{"compound": "ordered Sn1.5Si1.5Pb", "space_group": "Amm2, orthorhombic", "method": "DFT-r2SCAN", "longest distance from Sn to its first shell of neighbours [Å]": 2.915}
{"compound": "C2Br4S2", "space_group": "P21/c, monoclinic", "method": "r2SCAN+D3(BJ)", "remark": "without LO-TO splitting", "top optical phonon [cm-1]": 813}
{"compound": "ZrRuRhGa", "space_group": "F-43m, cubic", "method": "DFT-PBEsol", "remark": "without LO-TO splitting", "top optical phonon [cm-1]": 215}
{"compound": "ordered In0.25Al0.75P", "space_group": "Amm2, orthorhombic", "system": "under 3 GPa pressure", "method": "DFT-HSE06", "calculated band gap [eV]": 2.00}